Simulation summary

Calculations on neutral antisite Y on the Sb sublattice in Pd$_4$Sb$_2$Y (#136) (relative to the pure elements, supercell of 28 atoms) with r2SCAN-L (remark: doubtful: it includes the strain energy of another functional's geometry) yield an E$_f$ of 0.47 eV. With DFT (r2SCAN), we obtain for the neutral Ge vacancy in GePd$_3$Sr$_2$ (#166) (relative to the pure elements, supercell of 24 atoms) an E$_f$ of 2.29 eV. With mBEEF, we obtain for neutral antisite Al on the Nb sublattice in L21 AlCo$_2$Nb (relative to the pure elements, supercell of 32 atoms) (remark: doubtful: it includes the strain energy of another functional's geometry) an E$_f$ of 0.13 eV. Calculations on a neutral Sc vacancy (14-fold site) in Sc3RuPt2 (P4/mmm) (24-atom cell, from the pure elements) with PET-OMAD-S (machine-learned potential) yield an E$_f$ of 3.94 eV.